Computed values

Q: What does r2SCAN give for the (V_Zn–Al_Zn) defect complex in zinc-blende ZnSe (charge state -1) (remark: such values missed their lab check, which had only other elements)?
A: The initial-state shift in Se 3d core-electron binding energy (ΔCEBE) from its perfect-crystal value, for a single atom 1.3 Å from the defect center is -0.65 eV, the mean initial-state Se 3d binding energy shift of 2 atoms at 3.0 Å from the defect centre, relative to the pristine crystal is -1.06 eV, the mean initial-state Se 3d binding energy shift of 2 atoms at 3.1 Å from the defect centre, relative to the pristine crystal is -0.01 eV, the mean initial-state Zn 2p binding energy shift of 2 atoms at 3.4 Å from the defect centre, relative to the pristine crystal is -0.35 eV, the mean initial-state Zn 2p binding energy shift of 2 atoms at 3.5 Å from the defect centre, relative to the pristine crystal is -0.41 eV and the initial-state shift in Se 3d core-electron binding energy (ΔCEBE) from its perfect-crystal value, for a single atom 4.1 Å from the defect center is -1.12 eV.